Computed values

Formula & Symmetry & Theory & Formation energy per atom [eV per atom] \\
\hline
RhPbBi & Ima2 & PBEsol & -0.11 \\
GaAl4N5 & R3m & PBEsol & -1.32 \\
As2 In3 P1 & #156 & PBE & -0.25 \\
Al1 As6 Ga1 In4 & #8 & PBEsol & -0.25 \\